Computed values

GGA-PBEsol run on low-cristobalite SiO₂(101) (NH₂ coverage: 4.9 nm⁻²), band of the symmetric N-H stretch of weakly hydrogen-bonded NH2 bonded to Si (the lower in wavenumber of 2 such; one mode per cell) at the reacting site before the step N-H* + Hf(NEtMe)4 → N-Hf(NEtMe)3* + HNEtMe, 1.6 nm² surface cell (remark: such values missed their lab check in r2SCAN+rVV10; one of several forms of this termination) finished: harmonic wavenumber = 3254 1/cm